DFT results

## gallium monoarsenide, Sn incorporated on the As sublattice (Sn_{As}), defect charge of -1
HSE06 hybrid DFT results
Sn-Ga bond length (4 nearest Ga atoms): 2.52 Å
Sn–Ga bond-stretching force constant (4 nearest Ga neighbours): 8.3 eV/Å²